formula; space group; case; theory; result; observed
ordered AlP0.5As0.5; P-4m2; -; PBE+D4; "isotropic shear modulus μ (Hill approximation) 43.72 GPa; modulus of elasticity (Hill average) 111.2 GPa; elastic stiffness constant C11 149.0 GPa; elastic stiffness constant C12 33.44 GPa; elastic stiffness constant C13 61.64 GPa"; -
hexagonal close-packed Zr; -; -; CHGNet 0.3.0 (machine-learned potential); "isotropic shear modulus μ (Hill approximation) 9.27 GPa; modulus of elasticity (Hill average) 26.91 GPa; energy relative to the P6/mmm phase -28.28 meV atom⁻¹; Poisson's ratio (Voigt–Reuss–Hill average) 0.452; polycrystalline longitudinal sound velocity 4.054 km/s; polycrystalline transverse sound velocity 1.198 km/s"; shear modulus = 34.54 GPa (298 K, average of experimental values), Young's modulus = 96 GPa (hcp), Poisson's ratio = 0.34 (alpha, hcp), longitudinal speed of sound = 4.65 km/s (polycrystal, 293 K), transverse speed of sound = 2.25 km/s (polycrystal, 293 K)
MoSi3C4; Cm; -; MACE-MPA-0 (machine-learned potential); "isotropic shear modulus μ (Hill approximation) 102.3 GPa; modulus of elasticity (Hill average) 259.2 GPa"; -
ordered Ta0.5Nb0.5W; C2/m; ordered, space group C2/m, 67% unlike pairs; PET-OMAD-S (machine-learned potential); "isotropic shear modulus μ (Hill approximation) 64.58 GPa; modulus of elasticity (Hill average) 176.8 GPa; highest zone-center phonon frequency of the computed cell 248.7 cm-1; energy difference ΔE with respect to the C2/m arrangement having 44% dissimilar-atom pairs 0.734 meV atom⁻¹"; -